Formula, Case, Method, "Mean distance from N to 4 Ga neighbours (for the defect's N, 64-site cell, one k-point) [Å]"
cubic gallium monophosphide, "N_{P}-S_{P} associate, q = +1, point group Cs", RPBE at r2SCAN's lattice, 2.070